Simulation summary

Formula & Space group & System & Theory & Density of states within about 0.2 eV of the Fermi level [states/eV per atom] \\
\hline
CoAuIn$_{3}$(11$\bar{2}$0) & #156 & 6.7 Å film & r2SCAN & 0.605 \\
Pd$_{2}$Au$_{5}$Ag$_{2}$ & - & (001) surface slab, about 8 Å thick (on the ordered crystal's own axes), with Zn for the outermost Au & PBEsol & 0.352 \\